Formula	Space group	System	Functional	Result
AgCu<sub>3</sub>Nb<sub>6</sub>	Amm2, #38	-0.75% biaxial strain parallel to (010)	r2SCAN meta-GGA	density of states within about 0.2 eV of the Fermi level 0.571 states/eV per atom; energy relative to the unstrained cell 1.629 meV/atom; mean in-plane stress, positive in tension -2.283 GPa
Ti<sub>2</sub>SSe<sub>2</sub>Te	P3m1, #156	-	rev-vdW-DF2	density of states within about 0.2 eV of the Fermi level 0.409 states/eV per atom
SrAlSi	P4/nmm	on the lattice of CaAlSi	rSCAN	density of states within about 0.2 eV of the Fermi level 0.660 states/eV per atom
In<sub>4</sub>CuAu	I422, #97	-	r2SCAN meta-GGA	density of states within about 0.2 eV of the Fermi level 0.356 states/eV per atom; Drude plasma energy (mean over directions) 8.081 eV; Drude plasma energy (in the basal plane) 7.823 eV; Drude plasma energy (along c) 8.574 eV; resistivity times mean free path, ρλ (mean over directions) 9.369 10⁻¹⁶ Ω m²; resistivity times mean free path, ρλ (in the basal plane) 10.15 10⁻¹⁶ Ω m²
InRhHf<sub>4</sub>	P4/mmm, #123	-	GGA-PBEsol	density of states within about 0.2 eV of the Fermi level 0.691 states/eV per atom; shear modulus (Hill average) 52.68 GPa; Young's modulus (Hill average) 138.8 GPa; elastic constant C11 202.3 GPa; elastic constant C12 93.42 GPa; elastic constant C13 109.8 GPa
TaMg<sub>4</sub>O<sub>5</sub>	I4/m, #87	-	r2SCAN meta-GGA	density of states within about 0.2 eV of the Fermi level 0.508 states/eV per atom
Rh<sub>3</sub>Ca<sub>2</sub>P	R-3m, #166	-	r2SCAN+D3(BJ)	density of states within about 0.2 eV of the Fermi level 0.461 states/eV per atom
Sn<sub>5</sub>GeSi<sub>3</sub>C	Cm, #8	-	optB88-vdW	density of states within about 0.2 eV of the Fermi level 0.054 states/eV per atom
Sn<sub>2</sub>CuSrSi	I4mm, #107	at the lattice parameters of SrPtSn<sub>2</sub>Si	optB86b-vdW	density of states within about 0.2 eV of the Fermi level 0.243 states/eV per atom
Sr2RuGa	R3m	-1.5% biaxial strain in the (0001) plane	WC+SOC	density of states within about 0.2 eV of the Fermi level 0.792 states/eV per atom; mean Fermi velocity 3.701 10⁵ m/s
AuTa<sub>8</sub>	I4/mmm, #139	-	HSE03	density of states within about 0.2 eV of the Fermi level 0.620 states/eV per atom
Al<sub>2</sub>PdIr<sub>2</sub>FeTi<sub>2</sub>	P-4m2, #115	-1% biaxial strain parallel to (001)	r2SCAN meta-GGA	density of states within about 0.2 eV of the Fermi level 0.416 states/eV per atom; spin polarisation near the Fermi level 33.30 %; largest spin moment on one atom 1.503 μB; energy relative to the unstrained cell 1.404 meV/atom; mean in-plane stress, positive in tension -1.649 GPa